Simulation summary

compound; case; experiment; theory; theoretical smallest direct gap [eV]; energy relative to the unstrained cell [meV/atom]; uniaxial stress, positive in tension [GPa]
tellurobismuthite (Bi2Te3); -2.4% [1-100] uniaxial strain; unstrained Bi2Te3 (R-3m): smallest direct gap = 0.18 eV; HSE06+D3; 0.883; 2.775; -1.266